Calculated properties

In2Ga4PAs5 (Cm), Sn substituting for In (next to 2 As and 2 P), 1 in 6 | r²SCAN+SOC (remark: doubtful: it includes the strain energy of another functional's geometry) | substitutional energy: 1.4 eV
CsSrCl3 (P4/mbm), Se substituting for Cl (2-fold site), 1 in 18 | MACE-MPA-0 (machine-learned potential) | substitutional energy: 2.6 eV